Computed values

rSCAN gives W2MoVS8 [No. 25] (remark: doubtful: it includes the strain energy of another functional's geometry) a formation energy of -0.94 eV/atom. CHGNet 0.3.0 (machine-learned potential) predicts that cobalt(II) fluoride [No. 136] has a shear modulus (Hill average) of 22.91 GPa, a Young's modulus (Hill average) of 62.67 GPa, an elastic constant C11 of 94.81 GPa, an elastic constant C12 of 70.34 GPa, an elastic constant C13 of 66.52 GPa and an elastic constant C33 of 119.7 GPa. Experiment gives CoF2 (P42/mnm) a shear modulus of 39.22 GPa (rutile, 298 K, Hill average from single-crystal elastic constants, resonance).